formula; space group; case; theory; remark; surface energy γ [J/m²]
CaPdCuGa2; I-4m2; (100) surface, 4.2 Å film; r2SCAN; -; 1.05
RhIn2; Fm-3m; (110) surface, 11.1 Å film; PET-MAD-S 1.6 (machine-learned potential); -; 1.02
(11-20)-oriented hexagonal UCuGa surface; P63/mmc, hexagonal; t_film = 9.1 Å; LDA; doubtful: it includes the strain energy of another functional's geometry; 1.74
(10-10)-oriented rhombohedral MgHfN2 surface; R-3m, rhombohedral; t_film = 5.5 Å; HSE06; doubtful: it includes the strain energy of another functional's geometry; 3.54
(11-20)-oriented rhombohedral Ti3MoC3N surface; R3m, rhombohedral; t_film = 6.0 Å; LDA; doubtful: it includes the strain energy of another functional's geometry; 3.55
(100)-oriented monoclinic ordered Ba0.75Sr0.25 surface; C2/m, monoclinic; t_film = 9.2 Å; HSE06; doubtful: it includes the strain energy of another functional's geometry; 0.30
(100)-oriented monoclinic Pd8As2P surface; C2/m, monoclinic; t_film = 13.5 Å; optB88-vdW; doubtful: it includes the strain energy of another functional's geometry; 1.17
(110)-oriented monoclinic Mg2Nb2O7 surface; C2/m, monoclinic; t_film = 15.5 Å; PET-MAD-S 1.6 (machine-learned potential); -; 0.78
UCuSb2; P4/nmm; (100) surface, 6.4 Å film; r2SCAN; doubtful: it includes the strain energy of another functional's geometry; 0.86
(001)-oriented tetragonal YScN2 surface; I41/amd, tetragonal; t_film = 11.6 Å; rev-vdW-DF2; doubtful: it includes the strain energy of another functional's geometry; 1.29
(100)-oriented orthorhombic RhCo5Ni2 surface; Pmmn, orthorhombic; t_film = 8.1 Å; PBEsol; -; 2.46
(11-20)-oriented rhombohedral Be6NiZn surface; R-3m, rhombohedral; t_film = 5.5 Å; r²SCAN+rVV10; -; 1.97
LaCoNiP2; I-4m2; (100) surface, 3.8 Å film; BEEF-vdW; doubtful: it includes the strain energy of another functional's geometry; 1.18
(001)-oriented monoclinic TiMoSi4 surface; C2/m, monoclinic; t_film = 21.2 Å; PBEsol; -; 1.43
(0001)-oriented rhombohedral Cr3N2 surface; R-3c, rhombohedral; t_film = 4.7 Å; r2SCAN; -; 2.00
Cd2SnGeAs4; I-42m; (100) surface, 14.7 Å film; PBEsol; -; 0.65
CdHgTe2; Pnma; (001) surface, 6.0 Å film; Stillinger-Weber (force field); -; 0.27
(100)-oriented monoclinic cesium tetrafluoroarsenite surface; C2, monoclinic; t_film = 15.2 Å; PET-MAD-S 1.6 (machine-learned potential); -; 0.11
BaRuIrAs2; I-4m2; (100) surface, 4.1 Å film; PBEsol; -; 1.27
(010)-oriented orthorhombic YWN3 surface; Pmc21, orthorhombic; t_film = 5.9 Å; HSE06; -; 0.80
(11-20)-oriented hexagonal Ta4CN3 surface; P-6m2, hexagonal; t_film = 7.4 Å; HSE06; doubtful: it includes the strain energy of another functional's geometry; 3.29
(100)-oriented tetragonal LaIrAl3 surface; I4mm, tetragonal; t_film = 6.4 Å; MACE-MPA-0 (machine-learned potential); -; 1.22
(001)-oriented orthorhombic Ti3Rh surface; Cmcm, orthorhombic; t_film = 13.1 Å; HSE06; doubtful: it includes the strain energy of another functional's geometry; 2.29
(100)-oriented tetragonal ordered BeSn0.5Si0.5P2 surface; I-4, tetragonal; t_film = 10.5 Å; r²SCAN+rVV10; -; 1.38